At the RPA@r2SCAN level, trigonal NaLiZnTe$_{2}$ (P3m1, #156) shows a formation energy of -0.95 eV per atom.